Simulation summary

GaGeTe (space group R-3m), freestanding sheet, 1L by r2SCAN+D3(BJ) (remark: doubtful: it includes the strain energy of another functional's geometry) -> formation enthalpy -0.2 eV per atom
ordered Ge0.5Si0.5O2 (space group C2) by PBE+D3(BJ) -> formation enthalpy -2.2 eV per atom
ScZnInO4 (space group R3m) by WC (remark: doubtful: it includes the strain energy of another functional's geometry) -> formation enthalpy -2.3 eV per atom
Pd2Au3CuSbSi3 (space group Pm) by PBE (remark: doubtful: it includes the strain energy of another functional's geometry) -> formation enthalpy 0.0 eV per atom